In3Ru [P4_2/mnm, #136]; DFT (r2SCAN); atomic volume 23 Å^3/atom
NiPt2Ti [I4/mmm, #139]; DFT (r2SCAN); atomic volume 14 Å^3/atom
Ag2CaLi2P2 [R-3m, #166]; PET-MAD-S 1.6 (machine-learned potential); atomic volume 17 Å^3/atom
Ti2AlC MAX phase [P63/mmc], -1% uniaxial strain along [0001]; SevenNet-l3i5 (machine-learned potential); atomic volume 14 Å^3/atom
Ag2Au8NbTa [P4/mmm, #123]; PET-OMat-S (machine-learned potential); atomic volume 18 Å^3/atom
GaInSe3 [P6_3/mmc, #194]; DFT (r2SCAN); atomic volume 25 Å^3/atom
tau-MnAl [P4/mmm]; DFT (LDA); atomic volume 12 Å^3/atom
S4Se2Sn2V [Cm, #8], spins ferromagnetic; r²SCAN+D3(BJ); atomic volume 23 Å^3/atom